Calculated properties

[DFT-r2SCAN] C at the (11-22)[1-100] symmetric tilt grain boundary in hcp Ru, most stable site, one solute atom per 0.95 nm²: shortest C-Ru distance from the solute = 2.06 Å, Bader charge of the C solute = -0.85 e, Voronoi volume of the C solute = 8.6 Å³